First-principles data

Q: What does r2SCAN with semicore states give for a Ga atom (bonded to 4 O at 1.79 to 1.93 Å) in amorphous InGaZnO4 of low density (5.53 g/cm³) (defect-free, quenched sample 5) (remark: such values missed their lab check; a learned potential made the glass)?
A: The quadrupole coupling C_Q of ⁷¹Ga is 27.6 MHz.

Q: What does r²SCAN give for a Ga atom (bonded to 5 O; 2.49 Å from the defect) at interstitial H (charge -1; as H on metal; nearest metals Ga at 1.6 Å, Ga at 1.7 Å, Ga at 2.5 Å, Ga at 2.6 Å and Ga at 3.2 Å) in amorphous Ga2O3 (remark: such values missed their lab check; a learned potential made the glass; usually not the lowest form at this charge)?
A: The quadrupole coupling C_Q of ⁷¹Ga is -11.2 MHz and the field-gradient asymmetry η is 0.48.